{"compound": "the aqueous cleavage of the Ti-O bond of Ti(OH)2F-OTi(OH)3 (a cluster model of TiO2) by HF with H3O⁺", "system": "3 further explicit waters, etchant at 1 mol/L, its parts already together, a path on which the metal first binds the new group", "method": "r²SCAN-D4/SMD//B3LYP-D4", "remark": "this method missed its lab check; the metal has fewer neighbors than in many solids, so may react far more easily than its film; the metal may hold too few waters; ωB97M-V's barriers on metals are below measured ones; forms with a further bridge, which can be much lower, were left out", "overall free-energy barrier ΔG‡ (25 °C, largest climb from the reactants or any earlier minimum) [kJ mol⁻¹]": 64.4, "log10(k_Eyring/s⁻¹) per bond at 25 °C with 1 mol/L pre-associated etchant": 1.5}
{"compound": "oxidation in water of the germanium–hydrogen bond of GeH₂(GeH₃)-H, a cluster representing germanium, by H₂SO₅", "system": "3 further explicit waters, etchant at 1 mol/L, its parts already together, one-step oxidation", "method": "LC-ωPBE-D3(BJ)/SMD//B3LYP-D4", "remark": "this method missed its lab check; B3LYP-D4 and ωB97M-V disagree, so the saddle may be misplaced; ωB97M-V's barriers for Ge and SiGe are far above those from measured etch rates", "overall free-energy barrier ΔG‡ (25 °C, largest climb from the reactants or any earlier minimum) [kJ mol⁻¹]": 138.6, "log10(k_Eyring/s⁻¹) per bond at 25 °C with 1 mol/L pre-associated etchant": -11.5}